First-principles data

We ran r2SCAN+rVV10 on the etch step (*Si)GeH2(OH) + HF(g) → *SiH + GeH2F(OH)(g) (HF breaking the last Ge-Si back bond) on H-terminated Si(111) with one H per top-layer Si atom (1.15 nm² cell) and found that its new Si–H bond length in the product is 1.50 Å.